First-principles data

Q: What does r2SCAN+rVV10 with HSE06 band edges give for Mo2GaC (0001) on 4H SiC (0001)A (remark: this method failed a lab check: a barrier's change between two metals on one substrate)?
A: The Schottky barrier Φ_n is 1.51 eV and the Schottky barrier Φ_p is 1.64 eV.